## TiN (Fm-3m), cleavage on the (311) plane, cut between atomic planes 0.64 Å apart, with N outermost on one side and Ti on the other
r²SCAN results
remark: r2SCAN probably overstates the clean faces' magnetism
unrelaxed separation energy at an opening displacement of 1.05 Å: 3.813 J/m2
unrelaxed separation energy at an opening displacement of 1.4 Å: 4.819 J/m2
unrelaxed separation energy at an opening displacement of 1.9 Å: 5.771 J/m2
unrelaxed separation energy at an opening displacement of 2.6 Å: 6.404 J/m2
unrelaxed separation energy at an opening displacement of 3.6 Å: 6.712 J/m2
ideal work of separation (rigid, fully separated): 6.846 J/m2

## tetragonal MoSi2 (I4/mmm, tetragonal), decohesion between adjacent (103) planes, C11b structure, cut between atomic planes 2.00 Å apart, with Mo and Si outermost on both sides
r²SCAN results
remark: r2SCAN probably overstates the clean faces' magnetism
unrelaxed separation energy at an opening displacement of 1.05 Å: 3.577 J/m2
unrelaxed separation energy at an opening displacement of 1.4 Å: 4.271 J/m2
unrelaxed separation energy at an opening displacement of 1.9 Å: 4.697 J/m2
unrelaxed separation energy at an opening displacement of 2.6 Å: 4.925 J/m2
unrelaxed separation energy at an opening displacement of 3.6 Å: 5.036 J/m2
ideal work of separation (rigid, fully separated): 5.076 J/m2

## cubic ZrC (Fm-3m, cubic), decohesion between adjacent (110) planes, cut between atomic planes 1.67 Å apart, with Zr and C outermost on both sides
r²SCAN results
unrelaxed separation energy at an opening displacement of 0.15 Å: 0.181 J/m2
unrelaxed separation energy at an opening displacement of 0.3 Å: 0.628 J/m2
unrelaxed separation energy at an opening displacement of 0.45 Å: 1.227 J/m2
unrelaxed separation energy at an opening displacement of 0.6 Å: 1.893 J/m2
unrelaxed separation energy at an opening displacement of 0.8 Å: 2.791 J/m2
unrelaxed separation energy at an opening displacement of 1.05 Å: 3.816 J/m2

## TiC (Fm-3m), cleavage on the (111) plane, cut between atomic planes 1.25 Å apart, with C outermost on one side and Ti on the other
r²SCAN results
remark: r2SCAN probably overstates the clean faces' magnetism
unrelaxed separation energy at an opening displacement of 0.15 Å: 0.284 J/m2
unrelaxed separation energy at an opening displacement of 0.3 Å: 1.016 J/m2
unrelaxed separation energy at an opening displacement of 0.45 Å: 2.035 J/m2
unrelaxed separation energy at an opening displacement of 0.6 Å: 3.199 J/m2
unrelaxed separation energy at an opening displacement of 0.69 Å: 3.923 J/m2
unrelaxed separation energy at an opening displacement of 0.8 Å: 4.805 J/m2

## rhombohedral Al2O3 (R-3c, rhombohedral), decohesion between adjacent (0001) planes, corundum-type structure, cut between atomic planes 0.48 Å apart, with Al outermost on both sides
r²SCAN results
unrelaxed separation energy at an opening displacement of 0.15 Å: 0.248 J/m2
unrelaxed separation energy at an opening displacement of 0.3 Å: 0.843 J/m2
unrelaxed separation energy at an opening displacement of 0.45 Å: 1.611 J/m2
unrelaxed separation energy at an opening displacement of 0.54 Å: 2.104 J/m2
unrelaxed separation energy at an opening displacement of 0.6 Å: 2.433 J/m2
unrelaxed separation energy at an opening displacement of 0.8 Å: 3.492 J/m2

## Ir (Fm-3m), cleavage through a sheet of interstitial H in the (111) plane, 3.91 H per nm² or 1 per 4 primitive cells of the plane, neutral cell, cut between atomic planes 2.22 Å apart
r²SCAN results
unrelaxed separation energy at an opening displacement of 2.2 Å: 4.015 J/m2
ideal work of separation (rigid, fully separated): 4.242 J/m2

## cubic Al (Fm-3m, cubic), (111) cleavage through a layer of substitutional W on Al sites, 3.63 W per nm² or 1 per 4 primitive cells of the plane, neutral cell, cut between atomic planes 2.30 Å apart
r²SCAN results
unrelaxed separation energy at an opening displacement of 2.2 Å: 2.104 J/m2
ideal work of separation (rigid, fully separated): 2.337 J/m2

## HfN (Fm-3m), cleavage on the (100) plane, cut between atomic planes 2.26 Å apart, with Hf and N outermost on both sides
r²SCAN results
unrelaxed separation energy at an opening displacement of 0.15 Å: 0.191 J/m2
unrelaxed separation energy at an opening displacement of 0.3 Å: 0.613 J/m2
unrelaxed separation energy at an opening displacement of 0.45 Å: 1.106 J/m2
unrelaxed separation energy at an opening displacement of 0.6 Å: 1.585 J/m2
unrelaxed separation energy at an opening displacement of 0.8 Å: 2.140 J/m2
unrelaxed separation energy at an opening displacement of 1.05 Å: 2.654 J/m2

## cubic NbC (Fm-3m, cubic), decohesion between adjacent (100) planes, cut between atomic planes 2.24 Å apart, with Nb and C outermost on both sides
r²SCAN results
unrelaxed separation energy at an opening displacement of 1.05 Å: 2.599 J/m2
unrelaxed separation energy at an opening displacement of 1.4 Å: 3.067 J/m2
unrelaxed separation energy at an opening displacement of 1.9 Å: 3.438 J/m2
unrelaxed separation energy at an opening displacement of 2.6 Å: 3.677 J/m2
unrelaxed separation energy at an opening displacement of 3.6 Å: 3.810 J/m2
ideal work of separation (rigid, fully separated): 3.865 J/m2

## hexagonal C (P63/mmc, hexagonal), decohesion between adjacent (10-10) planes, graphitic structure, a cut that shares one atomic plane's atoms between the two sides
r2SCAN+rVV10 results
remark: r2SCAN probably overstates the clean faces' magnetism; this cut was chosen for its relaxed work, and a flat one may break fewer bonds
unrelaxed separation energy at an opening displacement of 0.15 Å: 0.675 J/m2
unrelaxed separation energy at an opening displacement of 0.3 Å: 2.110 J/m2
unrelaxed separation energy at an opening displacement of 0.45 Å: 3.777 J/m2
unrelaxed separation energy at an opening displacement of 0.6 Å: 5.426 J/m2
unrelaxed separation energy at an opening displacement of 0.8 Å: 7.397 J/m2
unrelaxed separation energy at an opening displacement of 1.05 Å: 9.327 J/m2

## hexagonal Zn (P63/mmc, hexagonal), decohesion between adjacent (0001) planes, cut between atomic planes 2.46 Å apart
r²SCAN results
unrelaxed separation energy at an opening displacement of 0.15 Å: 0.023 J/m2
unrelaxed separation energy at an opening displacement of 0.3 Å: 0.074 J/m2
unrelaxed separation energy at an opening displacement of 0.45 Å: 0.133 J/m2
unrelaxed separation energy at an opening displacement of 0.6 Å: 0.193 J/m2
unrelaxed separation energy at an opening displacement of 0.8 Å: 0.273 J/m2
unrelaxed separation energy at an opening displacement of 1.05 Å: 0.365 J/m2

## cubic Pt (Fm-3m, cubic), (111) cleavage through a layer of substitutional Ru on Pt sites, 3.72 Ru per nm² or 1 per 4 primitive cells of the plane, neutral cell, cut between atomic planes 2.27 Å apart
r²SCAN results
remark: a lower, probably false magnetic state was set aside
ideal work of separation (rigid, fully separated): 3.787 J/m2

## cubic Cu (Fm-3m, cubic), (111) cleavage through a layer of substitutional Se on Cu sites, 4.52 Se per nm² or 1 per 4 primitive cells of the plane, neutral cell, cut between atomic planes 2.06 Å apart
r²SCAN results
unrelaxed separation energy at an opening displacement of 0.25 Å: 0.167 J/m2
unrelaxed separation energy at an opening displacement of 0.45 Å: 0.436 J/m2
unrelaxed separation energy at an opening displacement of 0.65 Å: 0.714 J/m2
unrelaxed separation energy at an opening displacement of 0.9 Å: 1.024 J/m2
unrelaxed separation energy at an opening displacement of 1.4 Å: 1.462 J/m2
unrelaxed separation energy at an opening displacement of 2.2 Å: 1.802 J/m2

## hexagonal Ru (P63/mmc, hexagonal), (0001) cleavage through a layer of substitutional Li on Ru sites, 3.95 Li per nm² or 1 per 4 primitive cells of the plane, neutral cell, cut between atomic planes 2.13 Å apart
r²SCAN results
unrelaxed separation energy at an opening displacement of 0.25 Å: 0.410 J/m2
unrelaxed separation energy at an opening displacement of 0.45 Å: 1.033 J/m2
unrelaxed separation energy at an opening displacement of 0.54 Å: 1.336 J/m2
unrelaxed separation energy at an opening displacement of 0.65 Å: 1.706 J/m2
unrelaxed separation energy at an opening displacement of 0.9 Å: 2.497 J/m2
unrelaxed separation energy at an opening displacement of 1.4 Å: 3.706 J/m2

## hexagonal Co (P63/mmc, hexagonal), (0001) cleavage through a layer of substitutional Ru on Co sites, 4.78 Ru per nm² or 1 per 4 primitive cells of the plane, neutral cell, cut between atomic planes 1.98 Å apart
GGA-PBEsol results
unrelaxed separation energy at an opening displacement of 0.25 Å: 0.419 J/m2
unrelaxed separation energy at an opening displacement of 0.45 Å: 1.071 J/m2
unrelaxed separation energy at an opening displacement of 0.54 Å: 1.396 J/m2
unrelaxed separation energy at an opening displacement of 0.65 Å: 1.792 J/m2
unrelaxed separation energy at an opening displacement of 0.9 Å: 2.630 J/m2
unrelaxed separation energy at an opening displacement of 1.4 Å: 3.850 J/m2

## Au (Fm-3m), cleavage through a sheet of In on Au sites in the (111) plane, 3.39 In per nm² or 1 per 4 primitive cells of the plane, neutral cell, cut between atomic planes 2.38 Å apart
r²SCAN results
unrelaxed separation energy at an opening displacement of 0.25 Å: 0.131 J/m2
unrelaxed separation energy at an opening displacement of 0.45 Å: 0.329 J/m2
unrelaxed separation energy at an opening displacement of 0.65 Å: 0.532 J/m2
unrelaxed separation energy at an opening displacement of 0.9 Å: 0.759 J/m2
unrelaxed separation energy at an opening displacement of 1.4 Å: 1.093 J/m2
unrelaxed separation energy at an opening displacement of 2.2 Å: 1.363 J/m2

## cubic Rh (Fm-3m, cubic), (111) cleavage with H occupying interstitial sites on the fracture plane, 4.0 H per nm² or 1 per 4 primitive cells of the plane, neutral cell, cut between atomic planes 2.19 Å apart
r²SCAN results
ideal work of separation (rigid, fully separated): 4.120 J/m2

## cubic AlRu (Pm-3m, cubic), decohesion between adjacent (211) planes, cut between atomic planes 1.22 Å apart, with Ru and Al outermost on both sides
r²SCAN results
remark: r2SCAN probably overstates the clean faces' magnetism
unrelaxed separation energy at an opening displacement of 0.15 Å: 0.152 J/m2
unrelaxed separation energy at an opening displacement of 0.3 Å: 0.517 J/m2
unrelaxed separation energy at an opening displacement of 0.45 Å: 0.994 J/m2
unrelaxed separation energy at an opening displacement of 0.6 Å: 1.515 J/m2
unrelaxed separation energy at an opening displacement of 0.8 Å: 2.206 J/m2
unrelaxed separation energy at an opening displacement of 1.05 Å: 2.991 J/m2

## Si3N4 (P63/m), cleavage on the (10-11) plane, β-Si3N4-type structure, cut between atomic planes 0.26 Å apart, with N outermost on both sides
r²SCAN results
unrelaxed separation energy at an opening displacement of 1.4 Å: 6.526 J/m2
unrelaxed separation energy at an opening displacement of 1.9 Å: 7.431 J/m2
unrelaxed separation energy at an opening displacement of 2.6 Å: 7.711 J/m2
unrelaxed separation energy at an opening displacement of 3.6 Å: 7.823 J/m2
ideal work of separation (rigid, fully separated): 7.864 J/m2